Simulation summary

tetragonal V2Al5 intermetallic [No. 127] was studied in r²SCAN, where its vanadium 3d density of states at the Fermi energy per eV per vanadium atom equals 0.52 and its aluminum 3p density of states at the Fermi energy per eV per aluminum atom equals 0.17.